Computed values

formula & space group & method & E$_{form}$ [eV per atom] \\
\hline
Ba4SO3 & P-43m & BEEF-vdW & -2.42 \\
RaCd$_{2}$Sb$_{2}$ & #164 & HSE06 & -0.62 \\